compound & functional & enthalpy of formation [eV per atom] \\
\hline
ErAG garnet & HSE06 hybrid DFT & -3.44 \\